Simulation summary

Mg4Pt3 (P4/mmm) by r2SCAN meta-GGA → share of sunlight that a flat surface absorbs 28 %, plasmonic quality −ε1/ε2 at 633 nm 0.93, reflectance at 633 nm 72 %, transmittance of daylight through a film 10 nm thick 34 %
Sc3Cd3CN (P3m1) by r2SCAN+rVV10 → share of sunlight that a flat surface absorbs 38 %, plasmonic quality −ε1/ε2 at 633 nm 0.16, reflectance at 633 nm 62 %, contrast of the reflectance between polarisations at 633 nm 6 points
Sr5Au4Te3 (P-3m1) by r2SCAN+rVV10 → share of sunlight that a flat surface absorbs 68 %
Li7Ge2 (Cmmm) by r2SCAN meta-GGA → share of sunlight that a flat surface absorbs 53 %, plasmonic quality −ε1/ε2 at 555 nm 0.00, reflectance at 555 nm 52 %, transmittance of daylight through a film 10 nm thick 22 %, contrast of the reflectance between polarisations at 555 nm 12 points, ratio of the second-greatest to the greatest of the three principal plasma energies 0.57
K3Li2Au (P4/nmm) by r2SCAN meta-GGA → share of sunlight that a flat surface absorbs 19 %, plasmonic quality −ε1/ε2 at 555 nm 3.77, reflectance at 555 nm 83 %, transmittance of daylight through a film 10 nm thick 82 %, contrast of the reflectance between polarisations at 555 nm 3 points
SrIr2Si2 (I4/mmm) by r2SCAN+rVV10 → share of sunlight that a flat surface absorbs 51 %, ratio of the second-greatest to the greatest of the three principal plasma energies 0.75, mean absorption of a small sphere in water from 400 to 700 nm 17.8 μm² per μm³
BaMgIn3 (I-4m2) by r2SCAN meta-GGA → share of sunlight that a flat surface absorbs 43 %, plasmonic quality −ε1/ε2 at 250 nm 1.39, reflectance at 250 nm 65 %, transmittance of daylight through a film 10 nm thick 20 %, contrast of the reflectance between polarisations at 250 nm 16 points, ratio of the second-greatest to the greatest of the three principal plasma energies 1
Bi2Pd2Te5 (P-3m1) by r2SCAN meta-GGA → share of sunlight that a flat surface absorbs 19 %, plasmonic quality −ε1/ε2 at 532 nm 1.59, reflectance at 532 nm 79 %, transmittance of daylight through a film 10 nm thick 20 %
SrGaSn (P3m1) by r2SCAN meta-GGA → share of sunlight that a flat surface absorbs 55 %, plasmonic quality −ε1/ε2 at 532 nm 0.00, reflectance at 532 nm 42 %, transmittance of daylight through a film 10 nm thick 29 %, contrast of the reflectance between polarisations at 532 nm 24 points
V5Te4 (C2/m), wavelength: 633, thickness: 10 by r2SCAN meta-GGA → share of sunlight that a flat surface absorbs 61 %, transmittance of daylight through a film 10 nm thick 36 %, width of the hyperbolic range of photon energy 0.00 eV, contrast of the reflectance between polarisations at 633 nm 2 points, mean absorption of a small sphere in water from 400 to 700 nm 9.6 μm² per μm³, mean absorption of a small sphere in water from 700 to 1350 nm 3.5 μm² per μm³
BaCu2Ge2 (I4/mmm) by r2SCAN meta-GGA → share of sunlight that a flat surface absorbs 46 %, plasmonic quality −ε1/ε2 at 555 nm 0.00, reflectance at 555 nm 49 %, transmittance of daylight through a film 10 nm thick 29 %, contrast of the reflectance between polarisations at 555 nm 8 points, ratio of the second-greatest to the greatest of the three principal plasma energies 0.89
ThSi2-type YSi2 (I41/amd) by r2SCAN meta-GGA → share of sunlight that a flat surface absorbs 32 %, plasmonic quality −ε1/ε2 at 633 nm 0.57, reflectance at 633 nm 66 %, contrast of the reflectance between polarisations at 633 nm 14 points, ratio of the second-greatest to the greatest of the three principal plasma energies 0.82